When CsYBeTe₃ (Cmcm) is calculated with r2SCAN, the calculated band gap is 1.73 eV.

When RuAsP (Pmn2₁) is calculated with HSE06, the calculated least direct gap is 1.53 eV.

We ran PBE on (H₃O)PbI₃ (R3) and found that its calculated band gap is 2.89 eV.

When BiFeO₃ (R3c) is calculated with LDA, the calculated least direct gap is 0.51 eV.

When Zr₂NbAu (P4₂/mmc) is calculated with r2SCAN, the formation energy is -0.29 eV per atom.

We ran r2SCAN+rVV10 on Nb2CS2 (R-3m) and found that its density is 5.47 g/cm³, its energy above competing phases is 66 meV/atom, its cohesive energy is 6.50 eV/atom and its states at Fermi level is 0.16 per eV per atom.

When GdSbBr6 (R3) is calculated with r2SCAN+rVV10, calibrated, the isomer shift of ¹²¹Sb is -9.74 mm/s.

We ran r2SCAN on LaOsGe₃ (I4mm) and found that its density is 9.00 g/cm³, its cohesive energy is 5.30 eV/atom and its states at Fermi level is 0.384 per eV per atom.

When CaTa₂S₄ (Imm2) is calculated with r2SCAN, the volume is 19.9 Å³ per atom.

When InGaTeO6 (P312) is calculated with r2SCAN, with polar phonons by Feynman's polaron, the mass of the electrons' large polaron is 0.311 mₑ.

We ran r2SCAN+rVV10 on Pb₂InCl₅ (I4/mcm) and found that its volume is 26.9 Å³ per atom.

When Ba₃Pt₂Sb₂ (R3̄m) is calculated with r2SCAN+rVV10, the width of the hyperbolic range of photon energy is 0.17 eV, the chroma C* is 8, the lightness L* is 63, the redness a* is 6, the yellowness b* is 6 and the least plasma energy over polarisations is 0.53 eV.

When α-Bi2O3 (P21/c) is calculated with HSE06, the calculated band gap is 3.37 eV. As measured, Bi2O3 (P21/c) has a band gap of 2.8 eV (α, monoclinic).

When Si₂(CN₂)N₂ (Aea2) is calculated with r2SCAN, the density-of-states mass of the electrons is 2.15 mₑ, the electron mass in the lightest direction is 0.66 mₑ, the electron mass in the heaviest direction is 6.97 mₑ, the electrons' distance to the next band at their edge is 0.68 eV, the density-of-states mass of the holes is 5.37 mₑ and the hole mass in the lightest direction is 1.81 mₑ.

When Nb2S4IBr3 (Cm) is calculated with r2SCAN+rVV10, the volume is 24.5 Å³ per atom.

When Cs₃Hg₂F₇ (I4/mmm) is calculated with r2SCAN, the electronic permittivity by r2SCAN is 2.74.

We ran a fit to the RPA's screening (on r2SCAN's bands) on Na₂Li₂AgCl₅ (Immm) and found that its inverse range of the screening is 1.29 Å⁻¹.

When Ba₂MgCl₆ (Fm3̄m) (temperature: 600, doping: 21) is calculated with scattering in proportion to the density of states in r2SCAN with spin-orbit coupling, the Seebeck coefficient with 10²¹ electrons per cm³ at 600 K, with scattering in proportion to the density of states is -25 μV/K and the Seebeck coefficient with 10²¹ holes per cm³ at 600 K, with scattering in proportion to the density of states is 186 μV/K.

We ran r2SCAN on Li₂PtP (R3m) and found that its phonon-limited resistivity at 300 K along the best direction is 13.32 μΩ cm.

When Ba₂SrO₃ (I4/mmm) is calculated with r2SCAN+rVV10, the volume is 19.7 Å³ per atom.

We ran r2SCAN+rVV10 on LiAgMgI₄ (I4̄) and found that its net magnetic moment is 0.00 μB per atom.

We ran r2SCAN on BaN₂ (Immm) and found that its largest atomic moment is 0.30 μB, its magnetisation is 0.00 T and its lead of parallel spins over the best other order is -23 meV per magnetic atom.

We ran r2SCAN on NiPS (P213) and found that its density is 4.76 g/cm³, its energy above competing phases is 32 meV/atom, its cohesive energy is 4.09 eV/atom and its states at Fermi level is 0.53 per eV per atom.

When TlSnF₃ (Amm2) is calculated with r2SCAN+rVV10, the volume is 19.6 Å³ per atom.

When β-Al₂TiO₅ (Cmcm) is calculated with r2SCAN with independent particles and HSE06's gap, at 589 nm, the birefringence at 589 nm, if that lies below the direct gap is 0.110 and the refractive index at 589 nm, if that lies below the direct gap is 1.95.

We ran r2SCAN on Cs₂NaTlF₆ (R3̄m) and found that its net magnetic moment is 0.00 μB per atom.

We ran HSE06 on LiGeSbTe₃ (P3m1) and found that its calculated band gap is 1.08 eV.

We ran r2SCAN+rVV10 on GaAsCl (P3̄m1) and found that its density is 3.84 g/cm³ and its cohesive energy is 3.22 eV/atom.

When HgCdV₄O₁₂ (P1̄) is calculated with r2SCAN, the net magnetic moment is 0.00 μB per atom.

When Bi₂O₂S (Pnnm) is calculated with r2SCAN, the electronic permittivity is 9.52.

When Li2IrSi (F-43m) is calculated with a sum over the Fermi surface (r2SCAN on HSE06's structure, without spin-orbit coupling), the mean plasma frequency is 7.42 eV, the lowest plasma frequency of any direction is 7.42 eV, the highest plasma frequency of any direction is 7.42 eV, the root-mean-square Fermi velocity is 9.04 10⁵ m/s, the resistivity times mean free path is 8.3 10⁻¹⁶ Ω m² and the resistivity times mean free path, along the best axis is 8.3 10⁻¹⁶ Ω m².

We ran a learned potential, on a structure that the potential relaxed and DFT didn't on K₄Au₃ (P6₃/m) and found that its volume by a learned potential, on a structure that it relaxed and DFT didn't is 36.41 Å³ per atom, its formation energy by a learned potential, on a structure that it relaxed and DFT didn't is -0.063 eV per atom and its energy above rivals by a learned potential, on a structure that it relaxed and DFT didn't is 73 meV per atom.